Computed values

Crystal  Space group  System  Functional  Remark  Result
amorphous form of InGaZnO4  -  Ga atom (bonded to 5 O; 3.16 Å from the defect) at interstitial H (charge -1; as H on metal; nearest metals Ga at 1.9 Å, In at 1.9 Å, Ga at 3.2 Å, Ga at 3.2 Å and Ga at 3.4 Å)  r2SCAN  not checked against measurements; a learned potential made the glass; usually not the lowest form at this charge; includes a lasting rearrangement of the glass; without the cell's charged background, about 0.2 eV higher per unit of positive charge; with the core hole its sign may differ  initial-state Ga 1s binding energy relative to the average for gallium in the defect-free film 0.40 eV; initial-state Ga 1s core-level binding energy shift relative to the same atom in the defect-free structure -0.09 eV
N vacancy with added F near the interface of SiO2 on the polar faces of GaN  -  at a depth of 1.3 Å in GaN, measured from interface 1 between its Ga face (0001) and SiO2  r2SCAN  one site in one model; the defect moves or rebonds away from this site; includes a wider rearrangement of the stack; its rebonding leaves an atom further out short of a bond; its depth differs with its charge; not checked against measurements  binding energy E_b referenced to an isolated F atom, positive for a bound state, with the defect charge unchanged at +2 4.66 eV; F binding energy E_b (free-atom reference, E_F at the GaN VBM, positive = bound) 3.20 eV; energy released on binding a free F atom with the Fermi level in the middle of the GaN band gap 4.38 eV
cyclo[CH(CH2CH3)CH2CH2CH2CH2]* → cyclo[C(CH2CH3)CH2CH2CH2CH2]* + H* on Rh(211)  -  -  harmonic transition-state theory on r2SCAN+rVV10//rev-vdW-DF2  the same calculation in rev-vdW-DF2 missed its lab check on barriers; the slab's lower magnetic state isn't used  log10 k_fwd (s⁻¹) at 200 °C 9.2; log10 k_fwd (s⁻¹) at 300 °C 9.7; log10 k_fwd (s⁻¹) at 400 °C 10.1; log10 of the reverse reaction rate per site in s⁻¹ at unit coverages and 300 °C 5.4; log10 of the reaction probability per incident gas molecule at 300 °C 0.0
the gas-phase reaction B(NMe2)(OH)2 → B(NMe2)(OH) + OH  -  -  a collision-limit estimate on CCSD(T)//PBE0-D3(BJ)  not checked against measurements  log10 of an upper bound on the high-pressure rate constant in s⁻¹ at 200 °C -47.2; log10 of an upper bound on the high-pressure rate constant in s⁻¹ at 300 °C -35.7; log10 of an upper bound on the high-pressure rate constant in s⁻¹ at 400 °C -27.6
OH-terminated α-Al2O3(0001) with 15.3 bridging OH nm⁻²  -  band of the rock of CH3 bonded to Si (mixed with the bend of OH bonded to two Al; the highest in wavenumber of 3 such; 4 modes per cell) at the reacting site after the step O-H* + SiMe3(NMe2) → O-SiMe3* + HNMe2, cell area 1.4 nm²  rev-vdW-DF2  not checked against measurements; the product may have lower forms  IR intensity per cell from the dynamic dipole normal to the surface 70 km/mol
the reaction NH* + O* → OH* + N* on Si-terminated Mo5Si3(110)  -  -  RPBE//rev-vdW-DF2  not checked against measurements  reaction energy for separately adsorbed reactants and products 0.81 eV
3C-SiC  -  La atom occupying a Si lattice site (La_Si)  DD-RSH-CAM  -  nearest-neighbor La-C distance (charge state +1) 2.30 Å; distance of the La atom from the lattice site, charge +1 0.22 Å; nearest-neighbor La-C distance (charge state 0) 2.29 Å; distance of the La atom from the lattice site, charge 0 0.22 Å; nearest-neighbor La-C distance (charge state -1) 2.29 Å; distance of the La atom from the lattice site, charge -1 0.02 Å
gaseous GaMe(AsH3)⁻  -  doublet, anion of: (arsine)(methyl)gallium  ωB97X-D3(BJ)  more diffuse functions might bind the anion more; the ion is at best metastable  distance between Ga and C 2.106 Å; distance between Ga and As 2.733 Å; As-Ga-C bond angle 88 °
H_i in a-In-Ga-Zn-O (In:Ga:Zn = 3:1:2)  -  -  r2SCAN  a learned potential made the glass; not checked against measurements  site-to-site standard deviation of the minimum single-hop proton migration barrier to another O, q = +1 0.22 eV
wurtzite-type AlN containing O at 6.25% of anion sites and charge-balancing cation vacancies at 2.08% of cation sites  -  (0001) film under +2% biaxial epitaxial strain, Al47N45O3 cell  LDA  not checked against measurements  v_L along c at constant D 10.22 km s⁻¹
monoclinic ZrO2  P21/c  interstitial N, in its lowest form at each charge  DD-r2SCAN  not checked against measurements  lowest of the three principal elastic dipole components, charge -1, Fermi level pinned to the VBM (positive = lattice dilation) 5.2 eV; elastic dipole tensor, middle principal component, q = -1, E_F at VBM, positive if the defect expands the lattice 7.2 eV; highest elastic dipole principal value for the defect with charge -1, Fermi level at the top of the valence band (expansion positive) 9.6 eV
OH-terminated α-cristobalite SiO2(101) with 4.9 single Si-OH groups per nm²  -  band of the Si-O stretch of OH bonded to Si (mixed with the motion of the slab's own bonds; the 2nd highest in wavenumber of 3 such; one mode per cell) at the reacting site after the step O-H* + Si(nPr)(OMe)3 → O-Si(nPr)(OMe)2* + MeOH, cell area 1.6 nm²  rev-vdW-DF2  not checked against measurements; the product may have lower forms  IR intensity per cell from the dynamic dipole normal to the surface 52 km/mol
I⁻ + BF⁺ ion-pair channel of gas-phase BFI under electron impact  -  -  B2GP-PLYP-D3(BJ)//ωB97X-D3(BJ)  not checked against measurements  thermodynamic threshold energy at 0 K 9.30 eV
gas-phase dissociation TaF5(C2H4)⁺ (in loosely held pieces) → TaF5⁺ + C2H4  -  -  ωB97M-V//ωB97X-D3(BJ)  not checked against measurements; DFT may falsely share the charge between the ion's pieces  energy of dissociation at 0 K 3.65 eV
a-In–Ga–Zn–O with cation ratio In:Ga:Zn = 1:2:1  -  O atom (bonded to 2 In and 2 Ga; 3.66 Å from the defect) at an O vacancy holding one H (charge +1; as H on metal; the missing O was bonded to 1 In, 2 Ga and 1 Zn; nearest metals Ga at 1.8 Å, In at 2.0 Å, Ga at 2.5 Å, Zn at 2.6 Å and Ga at 3.7 Å)  r2SCAN  such values missed their lab check; a learned potential made the glass  ¹⁷O quadrupole coupling constant (C_Q) 2.27 MHz; quadrupole asymmetry parameter η 0.86
Ir  Fm-3m  Zn on Ir's site at the 1/2⟨110⟩ edge dislocation, Burgers vector 1/2⟨110⟩, line along ⟨112⟩, glide plane (111), one defect per 9.4 Å of line  PBEsol  the same calculation in r2SCAN missed its lab check in other metals  defect–dislocation binding energy, positive for attraction 0.57 eV
third intermediate in the aqueous cleavage of the Si-N bond of SiH(NH2)2-NHSiH3 (a cluster model of hydrogen-rich nitride or polysilazane) by acid hydrolysis with H3O⁺  -  3 further explicit waters, etchant at 1 mol/L, associative path; at this point: adduct  ωB97M-V/SMD//B3LYP-D4  -  WBI of the Si–N bond to the leaving group 0.75; IAO-derived charge of the silicon center 1.53 e; IAO partial charge of the leaving nitrogen atom -1.18 e; Wiberg bond index (WBI) for the new Si-O bond 0.77
bare copper(111)  -  reaction [C4H6O2]H* + RuO4 → [C4H6O2]ORuO2(OH)* at a full inhibitor layer of butanoic acid (bound by nPrCOOH → C4H7O2* + ½ H2; 6.1 per nm²), supercell area 1.48 nm², p_gas = 10 Pa  transition-state theory on rev-vdW-DF2//r2SCAN+rVV10  not checked against measurements; an unconfirmed saddle; the adsorbed precursor is ionized, so this holds only at about one per cell; with estimated vibrations  log10(net TOF / s⁻¹) at 150 °C, without competing reactions -7.8; log10(net TOF / s⁻¹) at 250 °C, without competing reactions -6.3; log10(net TOF / s⁻¹) at 350 °C, without competing reactions -5.3
gaseous CoO2⁺  -  rearranged, cation of: cobalt dioxide  ωB97M-V//ωB97X-D3(BJ)  spin-contaminated; lacks the spin-orbit correction  lowest-energy spin multiplicity 3
polar orthorhombic (Pca21) HfO2 with Gd on 6.25% of the cation sites and compensating vacancies on 1.56% of the O sites  -  stress-free, one quasi-random Hf30Gd2O63 cell, uniform polarization reversal through the tetragonal structure  HSE06 on r2SCAN+rVV10 geometries  not checked against measurements; the tetragonal structure is distorted  ferroelectric switching barrier 63.9 meV per formula unit
tetragonal Ti2N  P42/mnm  Co atom occupying a Ti lattice site (Co_Ti), chemical potentials bounded by the elemental phases or spontaneous vacancy formation, competing compounds not considered  optB86b-vdW on r2SCAN geometries  not checked against measurements  solution energy of Co under Ti-rich conditions, relative to bulk Co 2.37 eV; solution energy of Co under N-rich conditions, relative to bulk Co 0.19 eV
loss of one Cl atom from adsorbed TiCl4 to the N/Ti-terminated TiN(100) surface, leaving TiCl3* and Cl*  -  -  harmonic transition-state theory on optB88-vdW//rev-vdW-DF2  the same calculation in rev-vdW-DF2 missed its lab check on barriers  log10 k_fwd (s⁻¹) at 200 °C 0.5; log10 k_fwd (s⁻¹) at 300 °C 2.8; log10 k_fwd (s⁻¹) at 400 °C 4.3; log10 of the reverse reaction rate per site in s⁻¹ at unit coverages and 300 °C 9.5; log10 of the reaction probability per incident gas molecule at 300 °C 0.0
thermal ALD growth of CoSi2 on the Si-terminated CoSi2(111) surface from sequential pulses of the diazadiene complex Co(iPr-dad)2 and then SiH2I2  -  doses: 10 Pa for 2 s then 100 Pa for 10 s, with 5 s purges, iPr-dad: 1,4-diisopropyl-1,4-diazabutadiene  a mean-field microkinetic model on r2SCAN+rVV10//rev-vdW-DF2 (worse than guessing on published processes)  this model missed its lab check; growth from the precursor alone may be false; the model has no sink for the precursor's carbon, so any that stays limits growth; no growth of CoSi2, with solid Si3N4 favoured; that may be false, as this functional puts deposition too far uphill  net growth per cycle (GPC) of Co at 400 °C 0.00 atoms/nm²; net growth per cycle (GPC) of Si at 400 °C 0.00 atoms/nm²
hydroxylated m-HfO2(-111) with terminal and bridging OH coverages of 2.3 and 2.3 nm⁻²  -  C atom (in C12H14Hf; bonded to 3 C and Hf; C-C 1.41 to 1.49 Å, C-Hf 2.62 Å) of the adsorbed product of the step O-H* + O-Hf(MeCp)2(OMe)* → (O)2Hf(MeCp)2* + MeOH (earlier: Hf(MeCp)2Me(OMe) binds at O-H and loses Me as CH4), surface coverage 0.76 nm⁻²  r2SCAN ΔSCF on r2SCAN+rVV10 geometries  its lab check passed, but had no case like this; the product may have lower forms  carbon 1s ionisation energy referred to the adsorbate-free surface's vacuum level after calibration against a single measured line 289.84 eV